First-principles data

Crystal	Space group	Functional	Remark	Mixing energy relative to Ga4N3As and Al4N3As in the Cm structure [meV/atom]
GaAl3N3As	Cm	AM05	doubtful: it includes the strain energy of another functional's geometry	-34.26